Simulation summary

Compound	Symmetry	System	Functional	Remark	Result
ZrPtSe2Te2	#164	-	optB86b-vdW	-	density of electronic states g(E) within roughly 0.4 eV on either side of the Fermi level 0.340 states/eV per atom
ZrNb2MoS8	#156	V_S^{0} center (site 6 of 8), 36-atom supercell, referenced to the pure elements	r²SCAN+rVV10	-	energy of formation 3.33 eV
Fr2Se	-	(110)-cut slab, thickness ≈ 15 Å	HSE	-	ionization potential (IP) 3.50 eV
In2Al3BAs6	#8	Ge_In center (site 2 of 2), 1 out of 6	r²SCAN+D3(BJ)	-	substitution energy 1.12 eV
VIr6Rh	P4/mmm	neutral H interstitial, 32-atom cell, from the pure elements	r²SCAN+SOC	doubtful: it includes the strain energy of another functional's geometry	energy of formation 0.69 eV
W2Sn2S7Se	Cm	neutral S vacancy (site 2 of 5), 36-atom cell, from the pure elements	r²SCAN	-	energy of formation 1.16 eV
La5Se4S	I4/mmm	(110) surface, 12.0 Å film	GGA-PBEsol	-	theoretical bandgap 0.00 eV
MgZrPdCu	#216	-	HSE	doubtful: it includes the strain energy of another functional's geometry	enthalpy of formation -0.47 eV atom⁻¹
MgRuO4	I41/a	-	PBEsol+DMFT	-	long-time d-shell moment in the paramagnet (maximum over sites) 1.180 μ_B; largest instantaneous d-shell magnetic moment 1.923 μ_B
MgY2Sc	#99	(110) surface, 7.4-Å-thick slab	SCAN+rVV10	-	density of electronic states g(E) within roughly 0.2 eV on either side of the Fermi level 1.981 states/eV per atom
MgCdZnTe3	#8	(010) surface, 6.7-Å-thick slab	mBEEF	-	electron affinity 3.46 eV
infinite-layer CaCuO2	-	Ge_Cu center, 1 out of 8	r²SCAN	-	lattice constant a 3.865 Å; lattice parameter c 3.148 Å; avg. dopant–NN distance (4 neighbors) 1.840 Å; relative change in volume per atom 1.171 %
BiAsSe3	R3m	sheet, 3 layers	vdW-DF-C09	-	cleaving energy 0.45 J/m^2
Mn3Co4Ga	#139	-	HSEsol	-	net magnetization 2.02 μ_B/atom
Y4Pd2Ag	#166	Cd_Pd center, 1 out of 8	GGA-PBEsol	-	density of electronic states g(E) within roughly 0.4 eV on either side of the Fermi level 0.878 states/eV per atom
YPo	#225	(001) surface, 15.6-Å-thick slab	HSE	-	theoretical bandgap 0.00 eV
Pd2AsTe	#14	Sb_As center, 1 out of 8	HSE12	-	density of electronic states g(E) within roughly 0.4 eV on either side of the Fermi level 0.340 states/eV per atom
LaNi2GeN	C2/c	neutral N vacancy, 30-atom cell, from the pure elements	r²SCAN+rVV10	doubtful: it includes the strain energy of another functional's geometry	energy of formation 1.55 eV
LaPd4Al	#65	La_i^{0} center, supercell size: 36 atoms	BLYP	-	density of electronic states g(E) within roughly 0.4 eV on either side of the Fermi level 0.452 states/eV per atom
Ti4NbGe3	I4/mcm	-	HSE	-	density of electronic states g(E) within roughly 0.4 eV on either side of the Fermi level 0.540 states/eV per atom
MnNi3	#139	(100) surface, 5.3-Å-thick slab	HSE	doubtful: it includes the strain energy of another functional's geometry	surface energy σ 1.75 J/m^2
NaLi2Sb	#225	(110) surface, 7.2-Å-thick slab	GGA-PBEsol	-	ionization potential (IP) 3.86 eV
SmMoO4	#141	-	MACE-MPA-0 (machine-learned potential)	-	GH 21.55 GPa; isotropic Young's modulus in the Voigt–Reuss–Hill (VRH) scheme 60.75 GPa; elastic stiffness constant C11 122.0 GPa; elastic stiffness constant C12 104.1 GPa; elastic stiffness constant C13 81.04 GPa; elastic stiffness constant C33 269.7 GPa
SrScPd2Al	#119	Sn_Al center, 1 out of 5	PET-OMAD-S (machine-learned potential)	-	substitution energy -0.20 eV
Ni6CoPt	P-6m2	-	r²SCAN	-	ρ 11.16 g/cm³; nearest-neighbor distance averaged over all atoms 2.488 Å; lattice constant a 5.034 Å; lattice parameter c 4.108 Å; average distance between Pt and its 12 nearest neighbours 2.527 Å; average distance between Co and its 12 nearest neighbours 2.514 Å
CuCd2GaS4	#8	(010) surface, 9.7-Å-thick slab	r²SCAN	-	ionization potential (IP) 5.08 eV
BeCd3Te4	I-42m	-	HSE	-	enthalpy of formation -0.54 eV atom⁻¹
Hf3Rh2CuGaAl2	#8	Ge_Al center, 1 out of 6	HSE	doubtful: the average over energy may be far from the value at the Fermi level itself, and can even change the other way	density of electronic states g(E) within roughly 0.4 eV on either side of the Fermi level 0.242 states/eV per atom
Co2AuS4	#141	Cu_Au center, 1 out of 4	GGA-PBEsol	doubtful: it relaxed to a cell whose proportions differ from the given one's by over 8%	density of electronic states g(E) within roughly 0.4 eV on either side of the Fermi level 0.462 states/eV per atom
MnReAu2Ga4	#12	-	HSE	doubtful: it includes the strain energy of another functional's geometry	formation energy referenced to the Pmma phases of MnAuGa2 and ReAuGa2 -85.90 meV atom⁻¹
MgZrRh	#129	Ag_Mg center, 1 out of 18	GGA-PBEsol	-	density of electronic states g(E) within roughly 0.4 eV on either side of the Fermi level 0.614 states/eV per atom
Ti5Al2C2N	#166	Hf_Ti center (next to 3 C), 1 out of 20	r²SCAN	-	lattice constant a 3.055 Å; lattice parameter c 48.27 Å; avg. dopant–NN distance (3 neighbors) 2.165 Å; relative change in volume per atom 1.101 %